* borosilicate glass with four B to 15 Si (modelled as Si30B8O72), one HF molecule: rev-vdW-DF2 on r2SCAN+rVV10 geometries (remark: not checked against measurements; the glass is a bond-switching model) solution energy at the lowest site (from the free gas, negative if bound, median over 5 cells) -0.48 eV
* near-interfacial In-site Zn in a heterostructure of amorphous Al₂O₃ on bixbyite-phase In₂O₃(001), 3.9 Å from interface 1, on the bixbyite In₂O₃ side: HSE (remark: one site in one model; a metastable level; involves a charge at which the stack's own anions bond to each other; this method missed its lab check) transition level above valence band of bixbyite In2O3 (+1/0) 0.98 eV
* gas-phase ligand exchange Ti(N(CH3)2)4 + AlI3 → Ti(N(CH3)2)3I + Al(N(CH3)2)I2: ωB97X-D3(BJ) Ti-I distance (new bond in the first product) 2.63 Å, Ti-I Mayer bond order (new bond in the first product) 0.97, Hirshfeld charge on the Ti in the first product 0.41 e, Al-N distance (new bond in the second product) 1.76 Å, Al-N Mayer bond order (new bond in the second product) 1.26, Hirshfeld charge on the Al in the second product 0.43 e
* H₃PO₄ + Si(OH)₂(CH₂OH)(OSiH₃) → Si(OH)₂(CH₂OH)(OP(O)(OH)₂) + SiH₃(OH) in water, undissociated solutes at 1 mol L⁻¹ in pure water, no explicit solvent molecules: PBE0-D3(BJ)/SMD//B3LYP-D4 (remark: checked against only a few measurements) Gibbs energy of reaction at 25 °C -3.6 kJ/mol
* Cu₂O (Pn3̄m), germanium interstitial defect (Geᵢ), in the most stable geometry along its diffusion pathway: r²SCAN (remark: a rival form or path lies close; not checked against measurements) relaxation volume (charge +2, Fermi level at the valence band top) 17.0 Å³, relaxation volume (charge +2, Fermi level at the conduction band bottom) 22.8 Å³
* amorphous indium gallium zinc oxide with an atomic ratio of In:Ga:Zn = 1:4:1, Ga atom (bonded to 5 O; 3.84 Å from the defect) at interstitial H (charge -1; as H on metal; nearest metals Ga at 1.6 Å, Ga at 1.6 Å, Ga at 2.5 Å, Ga at 3.1 Å and Ga at 3.3 Å): HSE06 on r2SCAN geometries (remark: such values missed their lab check; a learned potential made the glass; usually not the lowest form at this charge; includes a lasting rearrangement of the glass) quadrupole coupling C_Q of ⁷¹Ga 17.5 MHz
* amorphous ternary oxide containing gallium and zinc in a mole ratio of 1 to 2, Zn atom (bonded to 4 O at 1.86 to 2.04 Å), defect-free quenched configuration #6: HSE06 on r2SCAN geometries (remark: such values missed their lab check; a learned potential made the glass) quadrupole coupling C_Q of ⁶⁷Zn -24.8 MHz
* reaction Ni(Me-amd)2* → Ni(CH3NC(CH3)NCH2)(Me-amd)* + H* on Al/Ni-terminated NiAl(110) precovered with 5.5 C2H5 per nm², 1.64 nm² cell, Me-amd: N,N'-dimethylacetamidinate: rev-vdW-DF2 (remark: the barrier may be far too high, as the path may not begin at the reactant's lowest pose; counts from the reactant's rearranged layer; the top may be too high, as its layer is in a higher form than the reactant's; the search may have missed a lower arrangement of the layer; getting through the layer probably has a higher barrier) C-H distance in the transition state (breaking bond) 1.59 Å, magnitude of the transition state's imaginary frequency (rigid slab) 949 cm-1, net Bader charge on the adsorbate in the transition state -1.64 e, zero-point correction to the forward barrier -0.08 eV
* (101) surface of α-cristobalite SiO₂ with a single-silanol density of 4.9 nm⁻², C atom (in C5H14OSbSeSi; bonded to 3 H and Si; one of 3 alike) of the adsorbed product of the step O-Sb(OEt)2* + Se(SiMe3)2 → O-Sb(OEt)(Se(SiMe3))* + SiMe3(OEt) (earlier: Sb(OEt)3 binds at O-H and loses OEt as EtOH), surface coverage 0.61 nm⁻²: PBEsol ΔSCF on r2SCAN+rVV10 geometries (remark: its lab check passed, but had no case like this; the product may have lower forms; less sure, as electrons probably drifted into a level that the hole pulls down) core-level C 1s binding energy (from the vacuum level of the adsorbate-free surface, calibrated to one measured line) 289.84 eV
* bare Ni(111), ordered monolayer of the phosphonic acid C2H7O3P (R-PO(OH)2 → RPO3H* + ½ H2, R = ethyl), 3.21 molecules per nm², 1 per cell: optB88-vdW on rev-vdW-DF2 geometries (remark: not checked against measurements; uncertain by about 0.2 μB) change in the ferromagnetic slab's spin moment on coating 0.1 μB per molecule
* Si₂Ti (P6₂22), C40 crystal, shear plane (112̄1), shear direction [1̄21̄3̄], cell otherwise free to relax: GGA-PBEsol true shear stress (at 21% shear strain) 15.4 GPa, true shear stress (at 24.5% shear strain) 16.5 GPa, true shear stress (at 26.8% shear strain) 16.7 GPa, true shear stress (at 28% shear strain) 16.7 GPa, true shear stress (at 29.8% shear strain) 16.3 GPa, true shear stress (at 31.5% shear strain) 15.5 GPa
* amorphous ternary oxide containing indium and zinc in a mole ratio of 1 to 2, O atom (bonded to 2 In and 2 Zn at 1.93 to 2.35 Å), defect-free quenched configuration #3: r²SCAN (remark: such values missed their lab check; a learned potential made the glass) quadrupole coupling C_Q of ¹⁷O 1.60 MHz, field-gradient asymmetry η 0.51
* hydroxylated wurtzite ZnO(0001), with 5.6 bridging OH per nm², Ga atom (in C4H10Ga; bonded to 2 C, and to 2 O of the surface) of reacted GaEt3 (split into C4H10Ga (on O) and C2H5 (on Zn)), coverage 0.92 per nm²: PBEsol ΔSCF on r2SCAN+rVV10 geometries (remark: its lab check passed, but had no case like this; the slab has an unscreened polarization field; the slab's own field lowers the top's lines by roughly 0.2 eV against the substrate's; its calibration, in a metal, may not carry over; other products may be lower) core-level Ga 2p3/2 binding energy (from the vacuum level of the adsorbate-free surface, calibrated to one measured line) 1119.75 eV
* product complex (PC) for the ligand exchange ScBr₃(g) + TiCl₄(g) → ScBr₂Cl(g) + TiBrCl₃(g), S = 0: PBE0-D3(BJ)//ωB97X-D3(BJ) (remark: not checked against measurements) enthalpy at 298 K relative to the separated reactants -80.2 kJ/mol
* reaction Hf(CH3O)(MeCp)2N* → Hf(CH3O)(MeCp)2* + N* on Hf/N-terminated HfN(100): harmonic transition-state theory on rev-vdW-DF2 (remark: this method missed its lab check on barriers) log10 of the forward rate constant in s⁻¹ (200 °C) -16.4, log10 of the forward rate constant in s⁻¹ (300 °C) -11.3, log10 of the forward rate constant in s⁻¹ (400 °C) -7.7, log10 of the backward rate constant in s⁻¹ (300 °C, per site at unit coverages) 8.1
* β-Si₃N₄(0001) with NH₂ at 6.0 × 10¹⁴ cm⁻² and NH at 6.0 × 10¹⁴ cm⁻², reaction N-H* + ZnMe2 → N-ZnMe* + CH4 (first ligand exchange), cell area 1.50 nm²: r2SCAN+rVV10 (remark: charges from the smooth valence density) Bader charge of the reacting H atom at the transition state 0.36 e, Bader charge of the reacting Zn atom at the transition state 0.99 e, Bader charge of the reacting C atom at the transition state -0.40 e
* diamond(100)-2×1 with two F per surface dimer, one on each atom, etch step H(g) → H (on its neighbour C), with the surface's C-C parted (the first reaction of H• near the C-C back bond of (*C)2(*CF)CF), 1.01 nm² supercell: ωB97M-V//r2SCAN+rVV10 with a CCSD(T) cluster correction (remark: this method missed its lab check on barriers; a higher saddle may lie on the way; another bond may react more easily; semilocal DFT tends to lower or remove radicals' barriers) activation barrier (from the adsorbed state) 1.70 eV, transition-state energy (relative to the separated reactants) 1.69 eV, reverse barrier 0.95 eV
* gaseous Mo(NtBu)2Me2, name: bis(tert-butylimido)dimethylmolybdenum: binary-encounter-Bethe (BEB) theory on G0W0 levels//ωB97X-D3(BJ) (remark: not checked against measurements) electron-impact ionization rate coefficient (Maxwellian electrons, kT = 2 eV) 1.2e-15 m³/s, electron-impact ionization rate coefficient (Maxwellian electrons, kT = 3 eV) 9e-15 m³/s, electron-impact ionization rate coefficient (Maxwellian electrons, kT = 5 eV) 5.7e-14 m³/s, electron-impact ionization rate coefficient (Maxwellian electrons, kT = 10 eV) 2.9e-13 m³/s
* amorphous In-Ga-Zn oxide (In:Ga:Zn = 2:1:1), O vacancy (charge 0): r²SCAN (remark: not checked against measurements; a learned potential made the glass; with the core hole its sign may differ; some sites may ionize in a larger cell; some sites include a lasting rearrangement of the glass) initial-state O 1s binding-energy shift (averaged over the O within 4 Å of the defect, relative to the same atoms without it, mean over 33 sites) 0.05 eV, initial-state O 1s binding-energy shift (averaged over the O within 4 Å of the defect, relative to the same atoms without it, lowest of 33 sites) -0.11 eV, initial-state O 1s binding-energy shift (averaged over the O within 4 Å of the defect, relative to the same atoms without it, highest of 33 sites) 0.28 eV, scatter (1σ) of the initial-state O 1s binding-energy shift (among 33 sites, each averaged over the O within 4 Å of the defect, relative to the same atoms without it) 0.08 eV
* a shorted capacitor of wurtzite Al0.67Sc0.33N (0001) on Pt(111) and under Hf-ended HfN(111), 8 cation planes thick, ordered alloy with zigzag chains of the rarer cation, fcc Pt and rock-salt HfN strained to fit the film, abrupt single-domain model, at the top electrode: PBEsol with a finer k-mesh on r2SCAN+rVV10 geometries (remark: the same calculation in r2SCAN+rVV10 missed its lab check; a band edge may be pinned at the Fermi level; includes any change in the interface's bonding) change in the electron barrier on polarization switching (pointing away from the electrode minus toward it) 0.47 eV
* bromellite (BeO), oxygen-site arsenic (AsO), charge state 0, 1 unpaired electron, isotropic average: r2SCAN + T-matrix and Boltzmann transport (remark: this method missed its lab check; leaves out scattering by the defect's spin or reorientation) lattice thermal conductivity at 300 K (1e17 defects/cm³) 352 W/(m K), lattice thermal conductivity at 300 K (1e18 defects/cm³) 342 W/(m K), lattice thermal conductivity at 300 K (1e19 defects/cm³) 274 W/(m K), lattice thermal conductivity at 300 K (1e20 defects/cm³) 114 W/(m K), lattice thermal conductivity at 300 K (1e21 defects/cm³) 27.2 W/(m K)
* wurtzite AlN (P63mc), Be on Al's site next to interstitial H, charge -1, spin 1/2, about Cs symmetry, nucleus: Al with 4 N at 1.87 to 1.91 Å, 3.86 Å from the atom with the most spin, mean of 2 alike: HSE (remark: this charge is never the stable one) quadrupole coupling eQVzz/h of ²⁷Al -3.34 MHz, field-gradient asymmetry η 0.60, net spin on the atom (in its Voronoi cell) 0.016 electrons, net s spin on the atom (in its PAW sphere) 0.005 electrons, net p spin on the atom (in its PAW sphere) 0.008 electrons, net d spin on the atom (in its PAW sphere) 0.002 electrons
* Ge(111) with a full top-site H termination (one H per top Ge atom) after adsorbing 3.2 HCl per nm², 1.25 nm² supercell: r2SCAN+rVV10 (remark: a rebuilt layer, which a real surface needn't reach) mean Bader charge (added Cl bonded to 1 Ge) -0.57 e, mean Cl-Ge bond length (added Cl bonded to 1 Ge) 2.197 Å
* Pd₃Ta₄Te₁₆ (C2/m), r2SCAN-optimized geometry with lattice parameters b < c < a: r2SCAN + spin-orbit coupling (remark: without dispersion, so weakly bound layers or chains may lie too far apart) mean Fermi velocity 3.06 ×10⁵ m/s
* In₀.₅Ga₀.₅P(001)-(2×2), H-covered, reaction Ga(C2H5)3(g) + H* → Ga(C2H5)2* + C2H6(g) (exchange with a surface group; the molecule's C atom bonds to the surface group's H atom, and the rest of the molecule stays on the surface) at a surface P atom, 1 H/dimer, cell area 1.28 nm²: r2SCAN+rVV10 (remark: one random arrangement of the alloy) C-H distance at the transition state (a bond that the reaction forms) 1.53 Å, Ga-C distance at the transition state (a bond that the reaction breaks) 2.17 Å, P-H distance at the transition state (a bond that the reaction breaks) 1.64 Å, lower bound on the transition state's imaginary frequency 925 cm-1
* amorphous ternary oxide containing indium and zinc in a mole ratio of 5 to 1, O atom (bonded to 3 In; 3.29 Å from the defect) at an O vacancy (charge +2; the missing O was bonded to 3 In; nearest metals In at 2.2 Å, In at 2.4 Å, In at 2.7 Å, Zn at 2.9 Å and In at 3.4 Å): r²SCAN (remark: such values missed their lab check; a learned potential made the glass) quadrupole coupling C_Q of ¹⁷O 4.56 MHz, field-gradient asymmetry η 0.55
* the aqueous cleavage of the Si-O bond of Si(CH3)(OH)2-OSiH3 (a cluster model of a low-k organosilicate) by HF, 2 further explicit waters, etchant at 1 mol/L, associative path: ωB97M-V/C-PCM//B3LYP-D4 (remark: this method missed its lab check) Gibbs energy of the reactant complex relative to the separated reactants (25 °C) 23.0 kJ/mol, Gibbs energy of the first transition state relative to the separated reactants (Si-F forms and 2 H transfers, 25 °C) 81.2 kJ/mol, Gibbs energy of the first intermediate relative to the separated reactants (adduct, 25 °C) 74.8 kJ/mol, Gibbs energy of the second transition state relative to the separated reactants (2 H transfers, 25 °C) 77.2 kJ/mol, Gibbs energy of the second intermediate relative to the separated reactants (adduct, 25 °C) 45.3 kJ/mol, Gibbs energy of the product complex relative to the separated reactants (25 °C) 16.3 kJ/mol
* freestanding Ga₂O₃ membrane with (100) faces and 6 cation layers, taken from the β polymorph (C2/m), indexed on a 12.2 × 3.0 × 5.8 Å cell, 2×1 cell, bare, doped with 1 Si for Ga and 1 N for O per 35 Å² cell, dopants in the outermost cation layer: r2SCAN+rVV10 (remark: not checked against measurements; the k-mesh can miss a band edge) ionisation energy (face near the dopants) 6.57 eV, ionisation energy (far face) 5.96 eV, electron affinity (face near the dopants) 4.98 eV, electron affinity (far face) 4.37 eV, computed band gap (counting any surface states) 1.59 eV
* amorphous ternary oxide containing indium and zinc in a mole ratio of 1 to 1, O atom (bonded to 2 In and 2 Zn; 2.84 Å from the defect) at an O vacancy with one H 2.2 Å away (charge -1; as H on metal; the missing O was bonded to 2 In and 1 Zn; the metals nearest to the vacant site are Zn at 1.7 Å, In at 1.7 Å, In at 1.9 Å, Zn at 3.1 Å and Zn at 3.5 Å): r²SCAN (remark: such values missed their lab check; a learned potential made the glass; it may ionize in a larger cell; metals trap two of the electrons, and in HSE06 such forms are almost never as stable as charge +1) quadrupole coupling C_Q of ¹⁷O 1.47 MHz, field-gradient asymmetry η 0.50
* amorphous ternary oxide containing gallium and zinc in a mole ratio of 1 to 1, Ga atom (bonded to 4 O; 3.40 Å from the defect) at an O vacancy with one H 2.2 Å away (charge -1; as H on metal; the missing O was bonded to 1 Ga and 3 Zn; the metals nearest to the vacant site are Ga at 1.5 Å, Zn at 1.7 Å, Zn at 1.8 Å, Zn at 2.0 Å and Ga at 3.3 Å): r²SCAN (remark: such values missed their lab check; a learned potential made the glass; metals trap two of the electrons) quadrupole coupling C_Q of ⁷¹Ga -18.3 MHz, field-gradient asymmetry η 0.53
* glassy Ga₂O₃, O atom (neighbours Ga at 1.84 Å (which has 4 O), Ga at 1.86 Å (4 O), Ga at 1.98 Å (3 O); 2.16 Å from the defect) at an O vacancy (charge 0; the missing O was bonded to 3 Ga; nearest metals Ga at 1.4 Å, Ga at 1.6 Å, Ga at 2.3 Å, Ga at 3.1 Å and Ga at 3.6 Å): r²SCAN (remark: not checked against measurements; a learned potential made the glass; with the core hole its sign may differ) initial-state O 1s binding-energy shift (relative to its element's mean in the defect-free film) 0.86 eV, initial-state O 1s binding-energy shift (relative to the same atom without the defect) 0.73 eV
* a free-standing (011) film of 8 cation layers cut from polar orthorhombic (Pca21) ZrO2, polar axis c, with 4 H2O taken up on each face per 38 Å² cell: r2SCAN on r2SCAN+rVV10 geometries (remark: the same calculation in r2SCAN+rVV10 missed its lab check; includes the effect of the field from its faces' net charge; the bare film is only metastable) energy change from the bare film (per H2O taken up, negative if favorable) -1.198 eV